According to r2SCAN, a substitutional boron impurity at the carbon site (next to 2 Hf and 4 Zr) in Zr$_{6}$HfC$_{2}$N$_{5}$ (space group Imm2, No. 44) (1 in every 4 substituted) has a ΔE$_{sub}$ of 0.86 eV.
According to r2SCAN, W substituting for Mo in Cs3MoO3F3 (space group R3) (1 in 4) (remark: doubtful: two programs disagree under PBEsol) has a ΔE$_{sub}$ of -0.85 eV.
According to SevenNet-0 (machine-learned potential), Si substituting for Ga (4-fold site) in Ba2CuGa3Ge4 (space group C222) (1 in 9) (remark: doubtful: it relaxed to a cell whose proportions differ from the given one's by over 8%) has a ΔE$_{sub}$ of 0.63 eV.
At the PBEsol level, Ge substituting for Si in Mg2Pd3Si (space group R-3m) (1 in 4) shows a ΔE$_{sub}$ of 0.39 eV.
At the TM level, a substitutional cadmium impurity at the aluminum site in AlYGe (space group I4/mmm, No. 139) (1 in every 10 substituted) (remark: doubtful: it includes the strain energy of another functional's geometry) shows a ΔE$_{sub}$ of 0.37 eV.
At the LDA level, a substitutional mercury impurity at the indium site (10-fold site) in In$_{3}$Zn$_{2}$ (space group P6$_{3}$/mmc, No. 194) (1 in every 18 substituted) (remark: doubtful: it includes the strain energy of another functional's geometry) shows a ΔE$_{sub}$ of 0.01 eV.
At the r2SCAN+rVV10 level, a Sb_Si center (site 1 of 2) in LaYSiO5 (space group Pc, no. 7) (on 1 of 4 sublattice sites) shows a ΔE$_{sub}$ of 7.01 eV.
At the r2SCAN level, Tl substituting for Ga in MgGa2SnAs4 (space group I-42m) (1 in 8) shows a ΔE$_{sub}$ of 1.04 eV.
According to r2SCAN, a substitutional aluminum impurity at the tin site in SnFeAg$_{2}$S$_{4}$ (space group Fmm2, No. 42) (1 in every 4 substituted) (remark: doubtful: it includes the strain energy of another functional's geometry) has a ΔE$_{sub}$ of -1.90 eV.
At the PET-MAD-S 1.6 (machine-learned potential) level, a substitutional radium impurity at the potassium site in Be$_{2}$KBO$_{3}$F$_{2}$ (space group R32, No. 155) (1 in every 4 substituted) shows a ΔE$_{sub}$ of -1.01 eV.
At the HSE06 level, Co substituting for Ir in YIrZn (space group Cmcm) (1 in 12) (remark: doubtful: it includes the strain energy of another functional's geometry) shows a ΔE$_{sub}$ of 2.28 eV.
According to PET-OMat-S (machine-learned potential), a substitutional platinum impurity at the titanium site in osbornite (TiN) (1 in every 27 substituted) has a ΔE$_{sub}$ of 7.31 eV.
At the r2SCAN level, a substitutional tantalum impurity at the titanium site in Al$_{7}$Ti (space group P2/m, No. 10) (1 in every 4 substituted) shows a ΔE$_{sub}$ of 0.40 eV.
According to PET-OMat-S (machine-learned potential), a substitutional tin impurity at the arsenic site (site 4 of 4) in GaIn$_{2}$PAs$_{2}$ (space group Pm, No. 6) (1 in every 8 substituted) has a ΔE$_{sub}$ of 1.32 eV.
According to GAM, a substitutional lithium impurity at the nickel site in Zn$_{2}$NiCo (space group Fm$\bar{3}$m, No. 225) (1 in every 8 substituted) (remark: doubtful: it includes the strain energy of another functional's geometry) has a ΔE$_{sub}$ of 0.76 eV.
At the r2SCAN level, a substitutional mercury impurity at the cadmium site in Bi$_{2}$CdK$_{2}$Rb$_{2}$ (space group R$\bar{3}$m, No. 166) (1 in every 4 substituted) shows a ΔE$_{sub}$ of -0.10 eV.
According to PBEsol, a substitutional carbon impurity at the phosphorus site (next to 1 Ga and 3 In) in Ga$_{2}$InP$_{3}$ (space group Pmn2$_{1}$, No. 31) (1 in every 12 substituted) has a ΔE$_{sub}$ of 2.76 eV.
At the r2SCAN+D3(BJ) level, a substitutional phosphorus impurity at the nitrogen site (next to 2 In, 3 Sc and 1 Y) in InSc$_{2}$Y$_{3}$N$_{6}$ (space group Cm, No. 8) (1 in every 12 substituted) shows a ΔE$_{sub}$ of 2.15 eV.
According to PBEsol, Ag substituting for Ti in Ti2GaC MAX phase (space group P63/mmc) (1 in 16) has a ΔE$_{sub}$ of 4.03 eV.
According to rVV10, Pb substituting for Bi (next to 6 Te) in Bi2Sb4Se3Te6 (space group P3m1) (1 in 6) has a ΔE$_{sub}$ of 0.16 eV.
At the OFR2 level, Ge substituting for Al in Ag7Al (space group P4/mmm) (1 in 4) (remark: doubtful: it includes the strain energy of another functional's geometry) shows a ΔE$_{sub}$ of 0.70 eV.
At the HSE06 level, a substitutional silver impurity at the magnesium site in RhZrMg (space group P4/nmm, No. 129) (1 in every 18 substituted) shows a ΔE$_{sub}$ of 0.52 eV.
At the optB88-vdW level, Cd substituting for In in InSeS (space group P21/c) (1 in 8) (remark: doubtful: it includes the strain energy of another functional's geometry) shows a ΔE$_{sub}$ of 0.82 eV.
At the PBEsol level, a substitutional nickel impurity at the cobalt site (site 4 of 5) in Pt$_{7}$Co$_{5}$ (space group Cm, No. 8) (1 in every 15 substituted) shows a ΔE$_{sub}$ of 0.05 eV.
According to HSE06, a substitutional calcium impurity at the barium site (site 2 of 2) in Nb$_{2}$ScBa$_{3}$O$_{9}$ (space group P$\bar{3}$m1, No. 164) (1 in every 6 substituted) has a ΔE$_{sub}$ of 0.66 eV.
At the HSE06 level, a substitutional platinum impurity at the tantalum site (site 2 of 2) in IrTa (space group Pmma, No. 51) (1 in every 12 substituted) shows a ΔE$_{sub}$ of -0.19 eV.
According to r2SCAN, a substitutional hafnium impurity at the aluminum site in Al$_{2}$NiO$_{4}$ (space group I4$_{1}$/amd, No. 141) (1 in every 8 substituted) (remark: doubtful: the cell isn't fully relaxed) has a ΔE$_{sub}$ of -1.88 eV.
At the PBEsol level, a substitutional niobium impurity at the titanium site (14-fold site) in ZnCo$_{4}$Ti$_{3}$ (space group R$\bar{3}$m, No. 166) (1 in every 12 substituted) shows a ΔE$_{sub}$ of 0.84 eV.
According to PBEsol, a substitutional gold impurity at the iridium site in Ir$_{2}$TaZr (space group P4/mmm, No. 123) (1 in every 16 substituted) has a ΔE$_{sub}$ of 0.93 eV.
At the r2SCAN+rVV10 level, a substitutional cobalt impurity at the silicon site in Ir$_{2}$Si (space group Pnma, No. 62) (1 in every 8 substituted) (remark: doubtful: it includes the strain energy of another functional's geometry) shows a ΔE$_{sub}$ of 2.16 eV.
At the HSE06 level, Br substituting for Cl (site 2 of 3) in β-Y2NCl3 (space group C2/m) (1 in 18) (remark: doubtful: it includes the strain energy of another functional's geometry) shows a ΔE$_{sub}$ of 0.47 eV.
According to r2SCAN, a substitutional nickel impurity at the palladium site (12-fold site) in GaPd$_{5}$Mn (space group P4/mmm, No. 123) (1 in every 20 substituted) (remark: doubtful: it includes the strain energy of another functional's geometry) has a ΔE$_{sub}$ of 0.59 eV.